First-principles data

With vdW-DF3-opt1, we obtain for CuS₃SrY in Cmcm a calculated largest spacing between adjacent energy levels near the Fermi level of 1.263 eV and a calculated gap between the highest occupied and lowest unoccupied levels of 1.263 eV.
Calculations on Ni₆TaV in Pmm2 with DFT-PBEsol yield a cell volume per atom of 11.4 Å³ per atom.
Calculations on the (10-10) surface of La2Pd6Al in P-3m1 (19.8 Å film) with DFT-PBEsol yield a density of electronic states g(E) within roughly 0.2 eV on either side of the Fermi level of 0.350 states/eV per atom.
Calculations on a Ce substitutional on Zr (CeZr) in cubic zirconium mononitride (1 in 16) with r²SCAN+SOC (remark: doubtful: it includes the strain energy of another functional's geometry) yield a substitution energy E_sub of 0.82 eV.
With HISS, we obtain for the GeNiPt₅Si₂(010) surface in Amm2 (11.5 Å film) a density of electronic states g(E) within roughly 0.2 eV on either side of the Fermi level of 0.170 states/eV per atom.
Calculations on the Al₂CrMn(110) surface in P4mm (4.1 Å film) with DFT-PBEsol (remark: doubtful) yield a net magnetic moment μ of 0.04 Bohr magnetons per atom.
With DFT-PBEsol, we obtain for a neutral Sb antisite on the Ca site (SbCa) in CaSbSc in I4/mmm (30-atom cell) a density of electronic states g(E) within roughly 0.4 eV on either side of the Fermi level of 0.894 states/eV per atom.
Calculations on a Se substitutional on Br (SeBr) in ordered Cs₀.₇₅Rb₀.₂₅Br in Im3̄m (1 in 16) with DFT-r2SCAN yield a lattice constant a of 8.575 Å, an avg. dopant–NN distance (8 neighbors) of 3.725 Å and a relative change in mean atomic volume of 0.265 %.
Calculations on NbPdZr₂ in P4/mmm with DFT-HSE06 yield a density of electronic states g(E) within roughly 0.4 eV on either side of the Fermi level of 0.730 states/eV per atom.
With DFT (LDA), we obtain for the As₃Cd₂KMg₂(112̄0) surface in R3̄m (6.6 Å film) (remark: doubtful: it includes the strain energy of another functional's geometry) a surface energy γ of 0.64 J m-2.
With SevenNet-0 (machine-learned potential), we obtain for a neutral Cr vacancy in Cr3Se8 in R-3 (33-atom cell, Se-rich) a defect formation energy of 0.19 eV.
Calculations on a neutral Ag vacancy defect (VAg) in AgAlGa₃ in P6₃mc (40-atom cell) with DFT-PBEsol (remark: doubtful) yield a density of electronic states g(E) within roughly 0.4 eV on either side of the Fermi level of 0.348 states/eV per atom.
Calculations on the AlCaCu(100) surface in I4/mmm (8.6 Å film) with DFT-PBEsol yield a surface energy γ of 1.02 J m-2.
With DFT (LDA), we obtain for the As₂Mg₂Sr(112̄0) surface in P3̄m1 (8.8 Å film) an ionisation energy of 4.47 eV.
With DFT-r2SCAN, we obtain for a nanosheet of Nb₂Se₃ in P3m1 (3 layers) (remark: doubtful) an E_vac − E_F of 5.30 eV.
With DFT-r2SCAN, we obtain for BeCd₂SeTe₂ in Imm2 a CBM effective mass of 0.14 m_0.